Simulation summary

Cr$_{2}$UO$_{6}$ in P-31m, No. 162 by r2SCAN+U and HSE06 -> frequency of the strongest IR mode 461 cm-1, intensity of the strongest IR band 4139 km/mol, sum of infrared (IR) band intensities 10902 km/mol, max. polar LO freq. 758 cm-1
ScWO$_{4}$ in Cmmm, No. 65 by r2SCAN+U and HSE06 -> frequency of the strongest IR mode 316 cm-1, intensity of the strongest IR band 2647 km/mol, sum of infrared (IR) band intensities 9150 km/mol, max. polar LO freq. 868 cm-1
Ni2GaO2(BO3) in Pbam by r2SCAN+U and HSE06 -> frequency of the strongest IR mode 1235 cm-1, intensity of the strongest IR band 1332 km/mol, sum of infrared (IR) band intensities 6446 km/mol, max. polar LO freq. 1373 cm-1
chalcopyrite ZGP by r2SCAN -> frequency of the strongest IR mode 376 cm-1, intensity of the strongest IR band 259 km/mol, sum of infrared (IR) band intensities 945 km/mol, max. polar LO freq. 401 cm-1
CuAlGeS$_{4}$ in I-4, No. 82 by r2SCAN -> frequency of the strongest IR mode 368 cm-1, intensity of the strongest IR band 639 km/mol, sum of infrared (IR) band intensities 2238 km/mol, max. polar LO freq. 468 cm-1
AuSO$_{4}$ (gold(II) sulfate) in Pbca, No. 61 by r2SCAN+rVV10 and r2SCAN -> frequency of the strongest IR mode 991 cm-1, intensity of the strongest IR band 1039 km/mol, sum of infrared (IR) band intensities 4183 km/mol, max. polar LO freq. 1330 cm-1
SrBe$_{2}$N$_{2}$ in I4/mcm, No. 140 by r2SCAN -> frequency of the strongest IR mode 918 cm-1, intensity of the strongest IR band 3162 km/mol, sum of infrared (IR) band intensities 5080 km/mol, max. polar LO freq. 1093 cm-1
CdC2O2N2H6I2 in P-1 by r2SCAN+rVV10 and r2SCAN -> frequency of the strongest IR mode 3332 cm-1, intensity of the strongest IR band 2061 km/mol, sum of infrared (IR) band intensities 7649 km/mol, max. polar LO freq. 3583 cm-1
defect chalcopyrite ZnGa2S4 in I-4 by r2SCAN -> frequency of the strongest IR mode 323 cm-1, intensity of the strongest IR band 1055 km/mol, sum of infrared (IR) band intensities 2130 km/mol, max. polar LO freq. 396 cm-1
AgAlSiSe4 in I-4 by r2SCAN+rVV10 and r2SCAN -> frequency of the strongest IR mode 355 cm-1, intensity of the strongest IR band 726 km/mol, sum of infrared (IR) band intensities 2035 km/mol, max. polar LO freq. 436 cm-1
SrY$_{2}$Te$_{4}$ in P2/m, No. 10 by r2SCAN+rVV10 and r2SCAN -> frequency of the strongest IR mode 137 cm-1, intensity of the strongest IR band 476 km/mol, sum of infrared (IR) band intensities 1725 km/mol, max. polar LO freq. 206 cm-1
MnH2P2O7 in C2/c by r2SCAN+U and HSE06 -> frequency of the strongest IR mode 2818 cm-1, intensity of the strongest IR band 5514 km/mol, sum of infrared (IR) band intensities 13041 km/mol, max. polar LO freq. 2963 cm-1
Ba2Cu(OH)6 in P21/c by r2SCAN and HSE06 -> frequency of the strongest IR mode 3463 cm-1, intensity of the strongest IR band 2107 km/mol, sum of infrared (IR) band intensities 8929 km/mol, max. polar LO freq. 3714 cm-1
NaCN2H in Pbcm by r2SCAN -> frequency of the strongest IR mode 2170 cm-1, intensity of the strongest IR band 1044 km/mol, sum of infrared (IR) band intensities 2151 km/mol, max. polar LO freq. 3467 cm-1
Al2CS in I-42d by r2SCAN -> frequency of the strongest IR mode 728 cm-1, intensity of the strongest IR band 1142 km/mol, sum of infrared (IR) band intensities 3771 km/mol, max. polar LO freq. 852 cm-1
MnTa$_{2}$F$_{12}$ in P-1, No. 2 by r2SCAN+U+rVV10 and HSE06 -> frequency of the strongest IR mode 546 cm-1, intensity of the strongest IR band 949 km/mol, sum of infrared (IR) band intensities 4230 km/mol, max. polar LO freq. 738 cm-1
Mg$_{6}$CdZnO$_{8}$ in P4/mmm, No. 123 by r2SCAN -> frequency of the strongest IR mode 304 cm-1, intensity of the strongest IR band 2543 km/mol, sum of infrared (IR) band intensities 9883 km/mol, max. polar LO freq. 708 cm-1
Al$_{2}$AsP in I-42d, No. 122 by r2SCAN -> frequency of the strongest IR mode 426 cm-1, intensity of the strongest IR band 746 km/mol, sum of infrared (IR) band intensities 1753 km/mol, max. polar LO freq. 468 cm-1
Ba3PtS2 in Immm by r2SCAN+rVV10 and r2SCAN -> frequency of the strongest IR mode 169 cm-1, intensity of the strongest IR band 612 km/mol, sum of infrared (IR) band intensities 1876 km/mol, max. polar LO freq. 242 cm-1
TlSbF4 in P21/c by r2SCAN -> frequency of the strongest IR mode 247 cm-1, intensity of the strongest IR band 250 km/mol, sum of infrared (IR) band intensities 1867 km/mol, max. polar LO freq. 556 cm-1
SrYCuS3 in Cmcm by r2SCAN -> frequency of the strongest IR mode 206 cm-1, intensity of the strongest IR band 808 km/mol, sum of infrared (IR) band intensities 2215 km/mol, max. polar LO freq. 321 cm-1
manganese dicyanamide (MnC4N6) by r2SCAN and HSE06 -> frequency of the strongest IR mode 2248 cm-1, intensity of the strongest IR band 5308 km/mol, sum of infrared (IR) band intensities 7518 km/mol, max. polar LO freq. 2343 cm-1
Pb$_{2}$OClF in Cmme, No. 67 by r2SCAN -> frequency of the strongest IR mode 287 cm-1, intensity of the strongest IR band 658 km/mol, sum of infrared (IR) band intensities 2363 km/mol, max. polar LO freq. 463 cm-1
half-Heusler TaRhSn by r2SCAN -> frequency of the strongest IR mode 223 cm-1, intensity of the strongest IR band 1051 km/mol, sum of infrared (IR) band intensities 1254 km/mol, max. polar LO freq. 260 cm-1